Calculated properties

We ran HISS on a (100)-oriented surface of CaTiN2 [#59] (film 7.2 angstroms in thickness) and found that its computed energy gap is 3.02 eV.

We ran PBEsol on a (11-20)-oriented surface of Ho2CF2 [#164] (film 7.2 angstroms in thickness) and found that its IP is 2.82 eV.

When the (100) surface of ErV2Ga4 [I4/mmm] (9.8 Å film) is calculated with MACE-MPA-0 (machine-learned potential), the γ_surf is 1.44 J/m2.

When a (101)-oriented surface of VMo4Ge3 [#140] (film 10.9 angstroms in thickness) is calculated with HSE06, the density of states within about 0.2 eV of the Fermi energy is 0.472 states/eV per atom.

We ran LDA on a neutral vacancy on the As sublattice (V_As) (site 3 of 4) in In7P2As4Sb [#1] (42-atom cell, μi = μi(pure element)) (remark: doubtful) and found that its defect formation energy is 2.35 eV.

We ran r2SCAN on a neutral vacancy on the K sublattice (V_K) in KNaSmNbO5 [#129] (periodic cell with 36 atoms) and found that its total spin magnetic moment of the cell is 19 μ_B and its largest single-site spin moment (m_max) is 4.776 μ_B.

We ran HSE06 on a P atom occupying an As lattice site (P_As) in In3AlAsSb3 [#156] (site fraction 1/4) and found that its substitutional energy is 0.26 eV.

When a neutral vacancy on the Sr sublattice (V_Sr) in Ba3Sr2Al5Sn [#187] (33-atom cell, μi = μi(pure element)) is calculated with r2SCAN (remark: doubtful), the defect formation energy is 1.36 eV.

We ran PBEsol+D3 on a neutral Cl vacancy (4-fold site) in CsPb2Cl5 [Immm] (32-atom cell, from the pure elements) (remark: doubtful: it includes the strain energy of another functional's geometry) and found that its defect formation energy is 3.80 eV.

We ran r2SCAN on Nb12MoAl3 [#47] and found that its unit cell dimension a is 5.171 Å, its lattice constant b is 5.228 Å and its lattice constant c is 10.33 Å.

We ran MS-PBEl on a Ge atom occupying a Bi lattice site (Ge_Bi) in Au5CuBi [#123] (site fraction 1/4) and found that its density of states within about 0.4 eV of the Fermi energy is 0.356 states/eV per atom.

We ran r2SCAN on the (100) surface of ZnTa2O6 [P42/mnm] (4.7 Å film) and found that its IP is 7.86 eV.

We ran HSE06 on a (111)-oriented surface of RuRh3 [#221] (film 8.7 angstroms in thickness) and found that its workfunction is 4.98 eV.

We ran PBEsol on a (101)-oriented surface of Ta3W4 [#139] (film 9.5 angstroms in thickness) and found that its density of states within about 0.2 eV of the Fermi energy is 0.940 states/eV per atom.

We ran PBEsol on a (100)-oriented surface of CdHg2SeTe2 [#44] (film 4.5 angstroms in thickness) and found that its γ_surf is 0.19 J/m2.

We ran HSEsol on a (10-10)-oriented surface of TiRhP [#189] (film 16.2 angstroms in thickness) and found that its workfunction is 3.76 eV.

We ran SCAN+rVV10 on a (100)-oriented surface of Zn2TaN3 [#36] (film 14.6 angstroms in thickness) and found that its IP is 5.75 eV.

When Ta2WMn [Pmma] is calculated with r2SCAN+rVV10, the enthalpy of formation is -0.08 eV per atom.

We ran HSE12s on the (100) surface of Sc5SiTe4 [I4/m] (13.6 Å film) and found that its computed energy gap is 0.00 eV.

When a (110)-oriented surface of RbKCdO2 [#107] (film 8.5 angstroms in thickness) is calculated with SOGGA, the IP is 3.97 eV.

When a neutral Pt-on-Ga antisite (Pt_Ga) (10-fold site) in BaPt2CuGa4 [#166] (32-atom cell, μi = μi(pure element)) is calculated with PBEsol, the defect formation energy is 0.15 eV.

When CoCuInBi [Pmc21] is calculated with PBEsol, the density of states within about 0.2 eV of the Fermi energy is 0.735 states/eV per atom.

When the (100) surface of Mg3Zn2 [Immm] (8.8 Å film) is calculated with PBEsol (remark: doubtful), the density of states within about 0.2 eV of the Fermi energy is 0.466 states/eV per atom.

We ran r2SCAN on the (100) surface of SrMnRhGe2 [I-4m2] (8.2 Å film) and found that its workfunction is 3.65 eV.

We ran optPBE-vdW on a Sb atom occupying a Te lattice site (Sb_Te) in K2HgTe2 [#72] (site fraction 1/12) (remark: doubtful: it includes the strain energy of another functional's geometry) and found that its substitutional energy is 1.53 eV.

We ran PBEsol on ZrVN2 [#156] and found that its enthalpy of formation is -1.46 eV per atom.

When a (100)-oriented surface of Sc2Cu2Sn [#127] (film 10.6 angstroms in thickness) is calculated with r2SCAN, the γ_surf is 1.52 J/m2.

When a neutral vacancy on the Ni sublattice (V_Ni) (site 2 of 7) in CoNi14Cu [#38] (48-atom cell, μi = μi(pure element)) is calculated with PBEsol, the defect formation energy is 1.57 eV.

When RaFeTeO6 [#149] is calculated with LDA+U, the largest single-site spin moment (m_max) is 3.800 μ_B.

When a two-dimensional crystal of YPSe4 [#2] (1-layer) is calculated with rVV10, the me* is 0.85 m_e.

When Mg2Au3Ag4 [#12] is calculated with PET-OMat-S (machine-learned potential) (remark: without LO-TO splitting), the top zone-centre optical mode is 216 cm^-1.

We ran MACE-MPA-0 (machine-learned potential) on a neutral Ni-on-Ga antisite (Ni_Ga) (next to 5 Ga) in CeNiGa6 [#123] (32-atom cell, μi = μi(pure element)) and found that its defect formation energy is -0.57 eV.